At the ωB97M-V/SMD//B3LYP-D4 level, the aqueous cleavage of the Si-Si bond of SiH(OSiH3)(SiH3)-SiH3 (a cluster model of silicon's native oxide) by acid hydrolysis with H3O⁺ (direct mechanism with no adduct intermediate, 3 additional explicit waters, etchant concentration 1 mol/L) (remark: this method missed its lab check; probably too high, as the hydronium must stay beside the bond) shows a gas-phase electronic part of the Gibbs energy barrier at 25 °C of 150.8 kJ/mol, a continuum solvation part of the Gibbs energy barrier at 25 °C of -52.7 kJ/mol, a zero-point part of the Gibbs energy barrier at 25 °C of 3.4 kJ/mol, a thermal enthalpy part of the Gibbs energy barrier at 25 °C of -6.0 kJ/mol and an entropic (-TΔS) part of the Gibbs energy barrier at 25 °C of 67.6 kJ/mol. According to ωB97M-V/SMD//B3LYP-D4, Si-O bond cleavage in Si(CF3)(OH)2-OSiH3 by OH⁻ in water (cluster model of a low-k film or silane monolayer) (with 3 extra explicit water molecules and 1 M etchant, via an associative route) (remark: this method missed its lab check) has a gas-phase electronic part of the Gibbs energy barrier at 25 °C of 39.4 kJ/mol, a continuum solvation part of the Gibbs energy barrier at 25 °C of 3.6 kJ/mol, a zero-point part of the Gibbs energy barrier at 25 °C of -3.3 kJ/mol, a thermal enthalpy part of the Gibbs energy barrier at 25 °C of -5.1 kJ/mol and an entropic (-TΔS) part of the Gibbs energy barrier at 25 °C of 13.5 kJ/mol. At the ωB97M-V/SMD//B3LYP-D4 level, the aqueous Si-N bond-breaking etch reaction between two HF molecules and the Si(NHSiH3)F2-NHSiH3 cluster model of SiN_x (associative reaction path, 1 M etchant as a preformed complex, 3 added explicit waters) (remark: this method missed its lab check; ωB97M-V's Si-N barriers are far below those from measured etch rates) shows a gas-phase electronic part of the Gibbs energy barrier at 25 °C of 21.4 kJ/mol, a continuum solvation part of the Gibbs energy barrier at 25 °C of 22.4 kJ/mol, a zero-point part of the Gibbs energy barrier at 25 °C of -1.5 kJ/mol, a thermal enthalpy part of the Gibbs energy barrier at 25 °C of -0.6 kJ/mol and an entropic (-TΔS) part of the Gibbs energy barrier at 25 °C of 1.2 kJ/mol. According to ωB97M-V/SMD//B3LYP-D4, the HF/H3O⁺ etching of the Ge-H bond of the GeH2(SiH3)-H cluster (model for SiGe) in water (extra explicit H2O: 3, etchant: 1 mol/L, preassociated, pathway: direct, no adduct) (remark: this method missed its lab check; ωB97M-V's barriers for Ge and SiGe are far above those from measured etch rates) has a gas-phase electronic part of the Gibbs energy barrier at 25 °C of 76.6 kJ/mol, a continuum solvation part of the Gibbs energy barrier at 25 °C of 11.8 kJ/mol, a zero-point part of the Gibbs energy barrier at 25 °C of 0.4 kJ/mol, a thermal enthalpy part of the Gibbs energy barrier at 25 °C of 2.4 kJ/mol and an entropic (-TΔS) part of the Gibbs energy barrier at 25 °C of 43.9 kJ/mol. According to ωB97M-V/SMD//B3LYP-D4, H3PO4 attack on a Si(OH)3-OSi(OSiH3)3 cluster representing SiO2 with Si–O bond rupture in aqueous medium (with 3 extra explicit water molecules and 1 M etchant, via an associative route) (remark: this method missed its lab check) has a gas-phase electronic part of the Gibbs energy barrier at 25 °C of -45.1 kJ/mol, a continuum solvation part of the Gibbs energy barrier at 25 °C of 32.8 kJ/mol, a zero-point part of the Gibbs energy barrier at 25 °C of 11.8 kJ/mol, a thermal enthalpy part of the Gibbs energy barrier at 25 °C of -2.9 kJ/mol and an entropic (-TΔS) part of the Gibbs energy barrier at 25 °C of 67.6 kJ/mol. According to ωB97M-V/SMD//B3LYP-D4, HF2⁻-induced splitting of Si(GeH3)(OH)2-GeH3 (SiGe model cluster) at its Si–Ge bond under aqueous conditions (with 6 extra explicit water molecules and 1 M etchant, via an associative route) (remark: this method missed its lab check; ωB97M-V's barriers for Ge and SiGe are far above those from measured etch rates) has a gas-phase electronic part of the Gibbs energy barrier at 25 °C of -42.3 kJ/mol, a continuum solvation part of the Gibbs energy barrier at 25 °C of 30.4 kJ/mol, a zero-point part of the Gibbs energy barrier at 25 °C of 5.4 kJ/mol, a thermal enthalpy part of the Gibbs energy barrier at 25 °C of 0.1 kJ/mol and an entropic (-TΔS) part of the Gibbs energy barrier at 25 °C of 55.4 kJ/mol. According to ωB97M-V/SMD//B3LYP-D4, HF2⁻-induced splitting of Zr(OH)3-OZr(OH)3 (ZrO2 model cluster) at its Zr–O bond under aqueous conditions (1 further explicit water, etchant at 1 M, pathway in which the metal is attacked first by the new group) (remark: this method missed its lab check; the metal has fewer neighbors than in many solids, so may react far more easily than its film; the metal may hold too few waters; with so few waters the barrier may be far off; ωB97M-V's barriers on metals are below measured ones; forms with a further bridge, which can be much lower, were left out) has a gas-phase electronic part of the Gibbs energy barrier at 25 °C of 37.5 kJ/mol, a continuum solvation part of the Gibbs energy barrier at 25 °C of 27.1 kJ/mol, a zero-point part of the Gibbs energy barrier at 25 °C of -10.5 kJ/mol, a thermal enthalpy part of the Gibbs energy barrier at 25 °C of -3.3 kJ/mol and an entropic (-TΔS) part of the Gibbs energy barrier at 25 °C of 8.8 kJ/mol. According to ωB97M-V/SMD//B3LYP-D4, the aqueous cleavage of the Ge-H bond of Ge(GeH3)3-H (a cluster model of germanium) by acid hydrolysis with H3O⁺ (direct mechanism with no adduct intermediate, 3 additional explicit waters, etchant concentration 1 mol/L) (remark: this method missed its lab check; ωB97M-V's barriers for Ge and SiGe are far above those from measured etch rates) has a gas-phase electronic part of the Gibbs energy barrier at 25 °C of 65.3 kJ/mol, a continuum solvation part of the Gibbs energy barrier at 25 °C of 21.3 kJ/mol, a zero-point part of the Gibbs energy barrier at 25 °C of 0.6 kJ/mol, a thermal enthalpy part of the Gibbs energy barrier at 25 °C of -0.3 kJ/mol and an entropic (-TΔS) part of the Gibbs energy barrier at 25 °C of 56.4 kJ/mol. According to ωB97M-V/SMD//B3LYP-D4, HF2⁻-induced splitting of MoO2(OH)-OMoO2OH (MoO3 model cluster) at its Mo–O bond under aqueous conditions (6 added explicit waters, c(etchant) = 1 mol/L, via initial addition of the new group to the metal) (remark: this method missed its lab check; the metal has fewer neighbors than in many solids, so may react far more easily than its film; the metal may hold too few waters; ωB97M-V's barriers on metals are below measured ones; forms with a further bridge, which can be much lower, were left out) has a gas-phase electronic part of the Gibbs energy barrier at 25 °C of 7.2 kJ/mol, a continuum solvation part of the Gibbs energy barrier at 25 °C of 35.2 kJ/mol, a zero-point part of the Gibbs energy barrier at 25 °C of -9.0 kJ/mol, a thermal enthalpy part of the Gibbs energy barrier at 25 °C of 2.1 kJ/mol and an entropic (-TΔS) part of the Gibbs energy barrier at 25 °C of -5.9 kJ/mol. According to ωB97M-V/SMD//B3LYP-D4, the aqueous cleavage of the Si-H bond of Si(SiH3)(SnH3)(OH)-H (a cluster model of SiGeSn) by HF2⁻ (3 further explicit waters, etchant at 1 mol/L, associative path) (remark: this method missed its lab check) has a gas-phase electronic part of the Gibbs energy barrier at 25 °C of -89.4 kJ/mol, a continuum solvation part of the Gibbs energy barrier at 25 °C of 79.1 kJ/mol, a zero-point part of the Gibbs energy barrier at 25 °C of 11.2 kJ/mol, a thermal enthalpy part of the Gibbs energy barrier at 25 °C of -0.8 kJ/mol and an entropic (-TΔS) part of the Gibbs energy barrier at 25 °C of 55.7 kJ/mol. At the ωB97M-V/SMD//B3LYP-D4 level, Si-Si scission by F⁻(aq) (Si model cluster: SiH(SiH3)2-SiH3) (direct mechanism with no adduct intermediate, 6 additional explicit waters, etchant concentration 1 mol/L) (remark: this method missed its lab check) shows a gas-phase electronic part of the Gibbs energy barrier at 25 °C of 9.6 kJ/mol, a continuum solvation part of the Gibbs energy barrier at 25 °C of 68.2 kJ/mol, a zero-point part of the Gibbs energy barrier at 25 °C of -13.7 kJ/mol, a thermal enthalpy part of the Gibbs energy barrier at 25 °C of 2.5 kJ/mol and an entropic (-TΔS) part of the Gibbs energy barrier at 25 °C of 47.8 kJ/mol. According to ωB97M-V/SMD//B3LYP-D4, the OH⁻-induced splitting of the Hf–O bond in a water-solvated hafnium silicate cluster (Hf(OSiH3)2(OH)-OSiH3) (3 additional explicit water molecules, 1 M etchant, hydrolysis) (remark: this method missed its lab check; the metal has fewer neighbors than in many solids, so may react far more easily than its film; the metal may hold too few waters; ωB97M-V's barriers on metals are below measured ones; forms with a further bridge, which can be much lower, were left out) has a gas-phase electronic part of the Gibbs energy barrier at 25 °C of 85.1 kJ/mol, a continuum solvation part of the Gibbs energy barrier at 25 °C of -21.7 kJ/mol, a zero-point part of the Gibbs energy barrier at 25 °C of -4.4 kJ/mol, a thermal enthalpy part of the Gibbs energy barrier at 25 °C of -1.7 kJ/mol and an entropic (-TΔS) part of the Gibbs energy barrier at 25 °C of 3.9 kJ/mol.